Simulation summary

inverse spinel Mn2FeO4 in Imma was studied in r2SCAN, where its formation energy per atom equals -1.92 eV per atom.
Within HSE06, the bismuth copper platinum sulfide BiCuPtS₂ in Cmc2₁ is found to have a calculated bandgap of 0.00 eV.
orthorhombic perovskite LaTmO₃ was studied in the study of doping limits (r2SCAN, against HSE06's band edges), where its EC − EF at the n-type doping limit equals 1.04 eV and its p-type pinning level E_pin − E_VBM equals 0.80 eV.
Hf4ZrC4 in C2/m was studied in r2SCAN, where its volume equals 14.0 Å³ per atom.
Within r2SCAN, CaIn2As2 in P63/mmc is found to have a volume of 26.8 Å³ per atom.
CaTeO₄ (calcium tellurate) in Pbcn was studied in HSE06, where its calculated direct band gap equals 4.41 eV and its bandgap calculated with spin–orbit coupling (SOC) equals 4.42 eV.
half-Heusler LiCdP in F-43m was studied in r2SCAN, where its clamped-ion permittivity ε∞ computed with the r2SCAN functional equals 9.23.
Within r2SCAN, a (001)-oriented surface of GeVO(PO₄) in Pna2₁ (remark: may be polar) is found to have a γ_surf of 0.48 J/m2.
Within r2SCAN, intermetallic Fe₃Rh in Fm3̄m is found to have a density of 8.92 g/cm³, a decomposition energy (negative if stable) of 23 meV atom⁻¹, a cohesive energy (E_coh) of 5.00 eV per atom and a N(EF) of 0.28 per eV per atom.
Within r2SCAN, an ordered TiGe₀.₅Si₁.₅(131) slab in C222₁ is found to have a γ_surf of 1.69 J/m2.
Within r2SCAN, the barium nickel silicide Ba₂NiSi₃ in P6̄2m is found to have a calculated bandgap of 0.00 eV.
Within r2SCAN, a (001)-oriented surface of yttrium silicide Y₅Si₄ in P2₁/c is found to have a γ_surf of 1.26 J/m2.
a MnGe₂Se₄(0001) slab in R3̄m was studied in r2SCAN, where its electron work function equals 5.18 eV.
Bi₃Cu₄InW₈O₃₂ in P1̄ was studied in r2SCAN, where its magnetic moment per atom equals 0.00 Bohr magnetons per atom.
Within HSE06, the osmium platinum antimonide OsPtSb₆ in C2/m is found to have a calculated direct band gap of 0.11 eV and a bandgap calculated with spin–orbit coupling (SOC) of 0.16 eV.
Within r2SCAN, Ti4Cd2O in C2/m is found to have a magnetic moment per atom of 0.00 Bohr magnetons per atom.